DFT results

t-ZrO2, neutral Li at an interstitial site (Li_i), cell size N_atoms = 24 by HSE03 (remark: doubtful) => net spin moment of the cell 1 μB
In5GaAs6 [Amm2], neutral In vacancy (next to 6 As and 2 In), 24-atom cell, from the pure elements by GGA-PBEsol => formation energy 0.85 eV
GeSiO4 [Cc] by GGA-PBEsol => calculated widest gap near the Fermi level 4.020 eV, calculated gap between filled and empty levels 4.020 eV
Ti2CN [R-3m, No. 166], (11-20) surface plane, 7.6 Å thin film by GGA-PBE => work function 3.64 eV
CsRbCd2F6 [Fm-3m, No. 225] by LDA (remark: doubtful) => hole mass (harmonic mean over directions) 0.977 m_e
Y4ScInN6 [Cm, No. 8] by PET-OMAD-S+D3(BJ) (machine-learned potential) => shear modulus (Hill average) 112.9 GPa, Young's modulus (Hill average) 277.9 GPa, highest zone-centre vibration of the computed cell 619.8 cm⁻¹, energy of mixing from Sc5InN6 and Y5InN6 in the C2/m structure 28.09 meV/atom
Sn2Si4C5Ge [Cm, No. 8], neutral C monovacancy (V_C) (site 4 of 5), 36-atom supercell, elemental reference states by GGA-PBEsol => formation energy 0.79 eV
ScGa2AlN4 [P3m1, No. 156], Sc-site Mg (Mg_Sc), 1 in every 4 substituted by GGA-PBEsol (remark: doubtful: the moment doesn't fit the electron count, so bands are partly filled on this k-mesh) => calculated widest gap near the Fermi level 2.342 eV, calculated gap between filled and empty levels 0.000 eV
Sc2GaN3 [I4/mmm, No. 139], (001) surface plane, 6.6 Å thin film by LDA => ionization energy 3.82 eV
MgO [I4/mmm, No. 139], O-site P (P_O), biaxial ε∥ = -1.2% on (001), doping level 1/16 by SevenNet-l3i5 (machine-learned potential) => substitution energy 7.88 eV
TaWCN [Pmm2, No. 25] by RPBE => density of states within about 0.4 eV of the Fermi level 0.095 states/eV per atom
InSb, (100) film, about 14 Å thick, with Bi for the outermost Sb by GGA-PBEsol => density of states within about 0.2 eV of the Fermi level 0.448 states/eV per atom